Compound	System	Method	Remark	Reaction energy per molecule relative to the uncoated surface and gas-phase molecules (negative = favorable) [eV]
4H-SiC(0001), with one OH on each top Si atom	ordered monolayer of the aminosilane C6H17NSi (O-H* + R-SiMe2(NMe2) → O-SiMe2R* + HNMe2, R = ethyl), 2.44 molecules per nm², 1 per cell	BEEF-vdW on rev-vdW-DF2 geometries	not checked against measurements; on the hexagonally stacked one of this polytype's two terraces	0.05